First-principles data

rhombohedral In2O3, (0001) surface, 7.3 Å film | r2SCAN | mean distance to the nearest neighbour: 2.063 Å | distance between the film's outermost nuclei: 4.927 Å | shortest distance between two atoms: 1.986 Å
CoAsP in P21 | PET-OMat-S (machine-learned potential) | lowest optical phonon at the zone centre (negative if imaginary): 116.1 cm⁻¹
Bi2Sb2Te5Se in Cm, No. 8 | MACE-MPA-0 (machine-learned potential) | shear modulus (Hill average): 12.54 GPa | Young's modulus (Hill average): 31.20 GPa
SnGe13Si2 in P3m1, No. 156, In at the Ge position (site 6 of 13), 7.69% In | PBE | lattice constant a: 4.081 Å | lattice constant c: 27.45 Å | mean distance from the doped site to its 4 nearest neighbours: 2.682 Å | change in volume per atom: 2.710 %